Simulation summary

NiCrTe₂(112̄0) surface (P3̄m1), 8.0 Å thick layer
functional: r²SCAN
remark: doubtful
work function φ: 4.7 eV

NiCoAs₂(112̄0) surface (P3̄m1), 3.6 Å thick layer
functional: GGA-PBE
work function φ: 4.8 eV

ordered Zr₁.₅Ti₀.₅N(010) surface (Amm2), 11.5 Å thick layer
functional: GGA-PBE
work function φ: 3.4 eV

NiGe, (100)-cut slab, approx. thickness 8 Å, Al instead of the outermost Ge
functional: GGA-PBEsol
work function φ: 4.3 eV

Si5C2Ge3 (Imm2), (100) surface, 5.2 Å film
functional: GGA-PBEsol
work function φ: 4.8 eV

CSi₃(112̄0) surface (R3m), 8.5 Å thick layer
functional: r²SCAN
work function φ: 4.8 eV

CuAl3 (C2/m), (010) surface, 8.4 Å film
functional: GGA-PBE
work function φ: 4.1 eV

NaTl-type ZnLi(111) surface (Fd3̄m), 10.7 Å thick layer
functional: GGA-PBE
work function φ: 2.8 eV